[r2SCAN with spin–orbit coupling] Cu₃AsSe₃S [Cm, no. 8], holes (remark: The undoped crystal's own electrons and holes change the coefficient by 10 μV/K or more up to 10²¹ per cm³ at 300 K, up to 10²¹ at 600 K and up to 10²¹ at 900 K, and the second set's often at heavier doping and lower temperature too. Those values hang on the overlap, and on giving electrons and holes the same relaxation time. r2SCAN can close a real gap. HSE06 gives these bands no gap): thermopower S with 1e+18 carriers/cm³ at 600 K = 40 μV K⁻¹, thermopower S with 1e+19 carriers/cm³ at 600 K = 41 μV K⁻¹, thermopower S with 1e+20 carriers/cm³ at 600 K = 43 μV K⁻¹, thermopower S with 1e+21 carriers/cm³ at 600 K = 51 μV K⁻¹
[r²SCAN] BaAg₂SiS₄ [I222, no. 23] (remark: signs depend on the cell's orientation): piezoelectric modulus e14 = 0.02 C/m2, piezoelectric modulus e25 = -0.19 C/m2, piezoelectric modulus e36 = 0.06 C/m2
[r2SCAN with spin–orbit coupling] Ca₂Sb₂S₅ [P2₁/c, no. 14], holes: thermopower S with 1e+18 carriers/cm³ at 600 K = 582 μV K⁻¹, thermopower S with 1e+19 carriers/cm³ at 600 K = 384 μV K⁻¹, thermopower S with 1e+20 carriers/cm³ at 600 K = 196 μV K⁻¹, thermopower S with 1e+21 carriers/cm³ at 600 K = 66 μV K⁻¹
[HSE06 with spin–orbit coupling] 2H-stannic sulfide [P3̄m1, no. 164], n-type conduction: thermopower S with 1e+18 carriers/cm³ at 600 K = -655 μV K⁻¹, thermopower S with 1e+19 carriers/cm³ at 600 K = -457 μV K⁻¹, thermopower S with 1e+20 carriers/cm³ at 600 K = -263 μV K⁻¹, thermopower S with 1e+21 carriers/cm³ at 600 K = -95 μV K⁻¹